Compound	System	Method	Remark	Result
aqueous half-reaction [Fe(NH3)4(H2O)2]³⁺ + e⁻ ⇌ [Fe(NH3)4(H2O)2]²⁺	-	ωB97M-V/SMD//B3LYP-D4 with no outer waters and a literature proton hydration energy	this method missed its lab check; the method's mean absolute error on like measurements is 0.49 V; a species may have a lower form	standard redox potential (vs. SHE) 1.43 V
CCHCHCCO(ads) on Rh(211)	-	optB88-vdW//rev-vdW-DF2	the same calculation in rev-vdW-DF2 missed its lab check	formation energy relative to CH₄(g), H₂O(g) and H₂(g) 5.36 eV
dissociative ionization of gaseous SiH(OH)₂ into Si(OH)₂ + H⁺ + 2 e⁻ by electron impact	-	CCSD(T)//ωB97X-D3(BJ)	not checked against measurements	reaction threshold energy from thermochemistry at 0 K 15.30 eV
gaseous MoCl2(NCMe)⁻	quartet, anion of: (acetonitrile)dichloromolybdenum	ωB97M-V//ωB97X-D3(BJ)	a ground state's spin is unsure	electronic energy of the S = 1/2 state relative to the S = 3/2 state 0.15 eV
H-covered diamond(001)-2×1	reaction H(g) + H* → H2(g) (abstraction by a radical) at a surface C atom, 1.01 nm² surface cell	transition-state theory on HSE06-D3(BJ)//r2SCAN+rVV10	r2SCAN+rVV10 missed its lab check on barriers	log10(rate/s⁻¹) per free site from the gas at 1 Torr, 700 °C 4.5; log10(rate/s⁻¹) per free site from the gas at 1 Torr, 900 °C 4.7; log10(rate/s⁻¹) per free site from the gas at 1 Torr, 1100 °C 4.9
amorphous SiO₂ film surface with an areal OH density of 4.1/nm²	reaction O-H* + Hf(MeCp)2Me(OMe) → O-Hf(MeCp)2Me* + MeOH (Hf(MeCp)2Me(OMe) = methoxo(methyl)bis(methylcyclopentadienyl)hafnium) at a full inhibitor layer of butylphosphonic acid (bound by BuPO3H2 + OH* → PC4H10O3* + H2O; 3.4 per nm²), in-plane cell area 1.45 nm², pressure of the gas 10 Pa	transition-state theory on optB88-vdW//r2SCAN+rVV10	not checked against measurements; a higher saddle may lie on the way; a spectator ligand has slipped on or left its metal; an unconfirmed saddle; one patch of a glass that a learned potential made; the separated products may be too high; the slab has a lower form; with estimated vibrations	log₁₀ of the net reaction rate per surface site (s⁻¹) at 150 °C, side reactions ignored -30.0; log₁₀ of the net reaction rate per surface site (s⁻¹) at 250 °C, side reactions ignored -25.2; log₁₀ of the net reaction rate per surface site (s⁻¹) at 350 °C, side reactions ignored -21.9
interstitial molecular O₂ in low-density amorphous InGaZnO₄ (ρ = 5.24 g/cm³)	charge -1, as a superoxide ion, with O bonded to Zn at 2.04 Å, and O bonded to Zn at 2.07 Å	r2SCAN	a learned potential made the glass	O–O bond length 1.330 Å; highest harmonic frequency from a partial Hessian of the defect atoms only 1177 1/cm; mean Bader charge on those oxygen atoms -0.38 e
Cl on O's site in amorphous In-Ga-Zn oxide (In:Ga:Zn = 2:2:1)	at an O site originally bonded to In at 2.12 Å, Zn at 2.13 Å, In at 2.19 Å, In at 2.25 Å, Fermi level at the conduction band minimum, against ½Cl2 and ½O2	HISS	a learned potential made the glass; not checked against measurements; one site in one model	defect formation energy E^f[X^q] for q = +1 1.73 eV
Si(100)-(2×1) slab fully Cl-capped at the dimers, one Cl per dimer atom	etch step (*Si)SiCl3 → *SiCl + SiCl2(g) (SiCl2 leaving; once the site has reacted with 2 Cl2; Ge in place of one of the site's Si neighbours), 1.18 nm² surface cell	rev-vdW-DF2//r2SCAN+rVV10	r2SCAN+rVV10 missed its lab check on barriers; includes the strain of a crowded layer	E_a 0.74 eV; reverse activation energy from the adsorbed products 0.31 eV; overall barrier including desorption (largest rise from any state to a later one) 0.74 eV
clean Ru(0001) surface	C atom (in CH2O; bonded to 2 H and O, and to Ru of the surface) of the adsorbed product of the step OMe* → H2C=O* + H* (earlier: OMe is adsorbed alone), θ = 0.99 nm⁻²	RPBE ΔSCF on r2SCAN+rVV10 geometries	the product may have lower forms	C 1s core-level binding energy relative to E_F (calibrated against one experimental peak) 284.33 eV
HfO₂:Gd,Sc (P21/c monoclinic), Gd on 6.25% and Sc on 6.25% of cation sites, compensating vacancies on 3.12% of O sites	no applied stress, one SQS realization with cell contents Hf₂₈Gd₂Sc₂O₆₂	r2SCAN	not checked against measurements	relative energy with respect to the ferroelectric Pca2_1 phase -47.2 meV per formula unit
amorphous HfO2 with 6.7 OH per nm²	reaction ZrCp(NMe2)3 → Zr(C5H5)(NMe2)2* + NMe2* (ZrCp(NMe2)3 = (cyclopentadienyl)tris(dimethylamido)zirconium), 1.19 nm² cell	rev-vdW-DF2//r2SCAN+rVV10	r2SCAN+rVV10 missed its lab check on barriers; a lower path may exist; includes a rearrangement of the surface; one patch of a glass that a learned potential made; the saddle may be that of another motion	activation barrier relative to the adsorbed state 1.51 eV